DFT results

Within HISS, a (11-20) slab of RbMgRhCl6 (P312, trigonal) (film thickness 12.5 Å) is found to have an electron affinity of 5.03 eV.
Within PBEsol+D3, a (100) slab of GeO2 (Pnma, orthorhombic) (film thickness 4.8 Å) is found to have an electron affinity of 4.56 eV.
Within TM, a (11-20) slab of KGeO6I (P312, trigonal) (film thickness 7.6 Å) is found to have an electron affinity of 5.09 eV.
Within vdW-DF3-opt1, a (100) slab of barite (BaSO4) (film thickness 13.3 Å) is found to have an electron affinity of 1.04 eV.
Within PBEsol, a (110) slab of Sc2InAlN4 (P4mm, tetragonal) (film thickness 4.5 Å) is found to have an electron affinity of 2.55 eV.
Within PBEsol, the (10-10) surface of CsNiI3 (P63/mmc) (6.8 Å film) (remark: not the ground state) is found to have an electron affinity of 3.97 eV.
A sheet of WMoS2Se2 (Pmc21) (1 layer) was studied in HSE06+D3(BJ), where its electron affinity equals 3.80 eV.
Within vdW-DF2, a (110) slab of Tl4InBr5 (I4/m, tetragonal) (film thickness 14.6 Å) is found to have an electron affinity of 3.09 eV.
Within r2SCAN+rVV10, a (110) slab of Pb4SnS5 (I4/m, tetragonal) (film thickness 6.6 Å) is found to have an electron affinity of 3.15 eV.
The (010) surface of InAl2As3 (Pmn21) (12.4 Å film) was studied in r2SCAN+rVV10, where its electron affinity equals 4.01 eV.
The (11-20) surface of CdHgS2 (P3m1) (10.4 Å film) was studied in PBEsol, where its electron affinity equals 4.56 eV.
Within r2SCAN+D3(BJ)-ATM, a (010) slab of MgBeSe2 (Cm, monoclinic) (film thickness 3.8 Å) is found to have an electron affinity of 2.59 eV.
A (11-20) slab of SrPtO3 (R-3, rhombohedral) (film thickness 11.1 Å) was studied in r²SCAN, where its electron affinity equals 3.80 eV.
The (11-20) surface of PbSnTe2 (R3m) (6.6 Å film) was studied in HSE06, where its electron affinity equals 3.71 eV.
The (100) surface of BiPO4 (Cmcm) (3.5 Å film) was studied in HSEsol, where its electron affinity equals 3.67 eV.
The (001) surface of BaCu2S2 (Pnma) (5.1 Å film) was studied in r2SCAN+D4, where its electron affinity equals 2.89 eV.
A (100) slab of Hg4ZnS5 (I-4m2, tetragonal) (film thickness 4.1 Å) was studied in r²SCAN, where its electron affinity equals 4.06 eV.
Within mBEEF, the (100) surface of KLi2SbSe4 (I-42m) (3.5 Å film) is found to have an electron affinity of 3.88 eV.
Within HSE06, a (001) slab of Li9BiSb2 (Immm, orthorhombic) (film thickness 20.8 Å) is found to have an electron affinity of 2.88 eV.
A (100) slab of KH2MnPO5 (Pmn2_1, orthorhombic) (film thickness 8.5 Å) was studied in HSE06 (remark: not the ground state), where its electron affinity equals 1.87 eV.
A (100) slab of RbSr2BiO5 (Immm, orthorhombic) (film thickness 4.2 Å) was studied in r²SCAN, where its electron affinity equals 2.59 eV.
A (010) slab of Ag2HgSiSe3Te (Cm, monoclinic) (film thickness 8.3 Å) was studied in mBEEF, where its electron affinity equals 4.47 eV.
A two-dimensional crystal of Th2S2SeH2 was studied in r²SCAN, where its electron affinity equals 4.37 eV.
Within HISS, a sheet of MnS2O6F2 (P-3) (1 layer) is found to have an electron affinity of 1.31 eV.
P on the Se site (P_Se) in a sheet of HfPtS3Se (doped with 25% phosphorus) was studied in r2SCAN+D3(BJ) (remark: doubtful), where its electron affinity equals 5.46 eV.
A two-dimensional crystal of SnGeSe2 (P2_1/m, monoclinic) (1 ML) was studied in TM, where its electron affinity equals 3.39 eV.
Within HSE06, a (110) slab of Sr2Mn2SnO8 (C2/m, monoclinic) (film thickness 5.2 Å) is found to have an electron affinity of 3.00 eV.
Within HSE06, a thin film exposing the (001) face of In2HfO5 (~11 Å thick, indexed on the ordered crystal's axes, outermost In replaced by Sc) is found to have an electron affinity of 1.82 eV.
A (001) slab of LiLuS2 (I4_1/amd, tetragonal) (film thickness 8.1 Å) was studied in HSE06, where its electron affinity equals 2.78 eV.
A (11-20) slab of In4P3As (R3m, rhombohedral) (film thickness 4.2 Å) was studied in r2SCAN+D4, where its electron affinity equals 3.50 eV.
The (100) surface of CdVO3 (Pnma) (21.4 Å film) was studied in BEEF-vdW, where its electron affinity equals 3.76 eV.
A (100) slab of BaZnOS (Pca2_1, orthorhombic) (film thickness 12.5 Å) was studied in GAM, where its electron affinity equals 2.07 eV.